First-principles data

The (110) surface of copper indium tin sulfide CuInSnS4 [Imma, #74] was studied in DFT-r2SCAN, where its surface energy equals 0.5 J/m².

Within DFT-r2SCAN, the (02-21) surface of Li-Cu-Zn compound Li2Cu3Zn [R-3m, #166] is found to have a surface energy of 1.2 J/m².

Within DFT-r2SCAN, the (105) surface of Fe3Ir4 [I4/mmm] is found to have a surface energy of 2.4 J/m².

The (0001) surface of Zr2CH [P3m1, #156] was studied in DFT-r2SCAN, where its surface energy equals 1.2 J/m².

The (001) surface of silver cadmium tin telluride Ag2CdSnTe4 [I-42m, #121] was studied in r2SCAN+rVV10 (remark: may be polar), where its surface energy equals 0.8 J/m².

The (210) surface of mercury cadmium telluride HgCd4Te5 [I-4, #82] was studied in r2SCAN+rVV10, where its surface energy equals 0.3 J/m².

Within DFT-r2SCAN, the (001) surface of iridium germanide Ir3Ge [I4/mcm, #140] is found to have a surface energy of 2.4 J/m².

The (100) surface of Cu2CdGeTe2Se2 [C2, #5] was studied in r2SCAN+rVV10, where its surface energy equals 0.4 J/m².